First-principles data

NaAlGe (space group No. 166) / DFT (r2SCAN) / ρ_calc 3.10 g cm⁻³ / ΔE vs. competing phases 85 meV per atom / atomization energy per atom 3.02 eV atom⁻¹
HgAl2SiSe4S2 (space group P-4) / hybrid DFT (HSE06) / calculated minimum direct energy gap 2.47 eV / calculated E_g^SOC 2.20 eV
BaSc11Zr4N16 (space group I4/mmm) / DFT (r2SCAN) / E_f -1.93 eV atom⁻¹
Ti₉Ta₁₁Sn₂Ge₆C₁₆ (space group No. 166) / DFT-PBEsol / modulus of rigidity 120 GPa / Young modulus 301 GPa
Ge₅NbOF₁₅ (space group No. 1) / r2SCAN+rVV10 / magnetization M 0.00 μB/atom
NaAlS₂ (space group No. 166) / r2SCAN+rVV10 / modulus of rigidity 46 GPa / Young modulus 113 GPa
MgZrO3 (space group R3c) / hybrid DFT (HSE06) / E_f -3.24 eV atom⁻¹
Ti₂TaO₂N (space group No. 38) / DFT (r2SCAN) / ρ_calc 8.43 g cm⁻³ / ΔE vs. competing phases 60 meV per atom / atomization energy per atom 6.94 eV atom⁻¹ / density of states at the Fermi energy 0.10 per eV per atom
PbO2 (space group Pa-3) / DFT (r2SCAN) / magnetization M 0.00 μB/atom
Na₆SeS₅ (space group No. 157) / r2SCAN+rVV10 / ρ_calc 2.34 g cm⁻³ / ΔE vs. competing phases 14 meV per atom / atomization energy per atom 3.07 eV atom⁻¹
BaSc2Ge2 (space group I4/mmm) / r2SCAN+rVV10 / ρ_calc 4.53 g cm⁻³ / ΔE vs. competing phases 94 meV per atom / atomization energy per atom 4.52 eV atom⁻¹ / density of states at the Fermi energy 0.04 per eV per atom
Zn37Mn2PtTe40 (space group Pm) / r2SCAN+rVV10 / ρ_calc 5.76 g cm⁻³ / ΔE vs. competing phases 29 meV per atom / atomization energy per atom 2.70 eV atom⁻¹ / density of states at the Fermi energy 0.00 per eV per atom
α-Th(331) surface / DFT (r2SCAN) / surface energy 1.27 J/m²
La₃In₅O₁₂(110) surface (space group No. 230) / DFT (r2SCAN) / surface energy 1.57 J/m²
Li₄SrSi₂S₂ (space group No. 164), neutral vacant S site (VS) / DFT (r2SCAN) / ΔM_tot per vacancy 0.00 μB
Li₄NH (space group No. 88) / DFT (r2SCAN) / magnetization M 0.00 μB/atom
Nb₃Al₃C (space group No. 227) / DFT (r2SCAN) / E_f -0.51 eV atom⁻¹
ZnSiAs₂ (space group No. 115) / DFT (r2SCAN) / E_f -0.23 eV atom⁻¹; vs experiment: ZnSiAs2 (I-42d): formation enthalpy -92.9 kJ/mol, or -0.241 eV/atom
PbAl₂S₃ (space group No. 164), compare: mixture / BEEF-vdW / BEEF-vdW formation energy -0.868 eV atom⁻¹ / Bayesian error estimate for the energy of formation (BEEF-vdW) 0.160 eV atom⁻¹ / ensemble spread of the energy of decomposition into competing phases 19 meV per atom / proportion of ensemble members predicting it to be more stable than the competing-phase mixture 2 %
AsS₃(0001) surface (space group No. 150) / r2SCAN+rVV10 / valence band maximum below the vacuum level 5.75 eV
CsPtGa₂ (space group No. 166) / r2SCAN+rVV10 / E_f -0.47 eV atom⁻¹
BiZn₂O₃(OH)₃ (space group No. 11) / r2SCAN+rVV10 / modulus of rigidity 31 GPa / Young modulus 83 GPa
Hf4Sn2N3 (space group C2/m) / DFT (r2SCAN) / magnetization M 0.00 μB/atom
BaZn3(NH2)3ClF4 (space group P1) / the Bethe-Salpeter equation (on r2SCAN's bands) / S_1 exciton binding energy (BSE) 0.828 eV / splitting between the lowest singlet and the lowest bright exciton 0.000 meV / splitting between the lowest singlet and the first non-dark singlet 0.000 meV / first bright exciton's total oscillator strength 0.63 per nm³ / oscillator strength f of the lowest-energy bright exciton, maximized over light polarization 1.9 per nm³ / energy of the lowest singlet exciton relative to the lowest triplet 313.2 meV